{"compound": "orthorhombic K4S3Cl2", "space_group": "Pmn2_1", "method": "DD-r2SCANH", "energy by which the lowest direct gap exceeds the band gap with the DD-r2SCANH functional [eV]": 0.04}
{"compound": "tetragonal SrTh2N2F4", "space_group": "I4/mmm", "method": "r2SCAN+rVV10", "D_calc [g/cc]": 7.62, "energy above the convex hull of competing phases [meV per atom]": 8, "E_coh [eV/atom]": 6.65}
{"compound": "trigonal intermetallic HfTiMo", "space_group": "P3m1", "method": "DFT (r2SCAN)", "mean atomic volume [Å3/atom]": 18}
{"compound": "monoclinic potassium sodium gold phosphide (K3NaAu2P2)", "space_group": "Pm", "system": "start: r²SCAN", "method": "GW (G0W0 from r2SCAN)", "computed energy band gap [eV]": 1.6}